First-principles data

With DFT-r2SCAN, we obtain for BeZnSe₂ (No. 33) (at 3 GPa) a static dielectric constant κ of 8.

With PBEsol+D3(BJ), we obtain for Rb₃Li₂I₅ (No. 71) (remark: doubtful) a hole effective mass (harmonic mean over directions) of 0.795 m0.

With DFT-PBEsol, we obtain for Mn3Pd2 (P4/mmm) (remark: not the ground state; doubtful) an elastic constant C13 of 146.4 GPa, an elastic constant C33 of 192.4 GPa, an elastic constant C44 of 100.6 GPa, a largest atomic spin magnetic moment of 3.889 μB, a ν_H of 0.327 and a longitudinal acoustic velocity (polycrystalline average) of 4.943 km s⁻¹.

With DFT-PBEsol, we obtain for Sc₃Se₂S₂ (No. 12) (remark: without LO-TO splitting) a highest phonon wavenumber at q = 0 (without LO–TO splitting) of 325 cm^-1.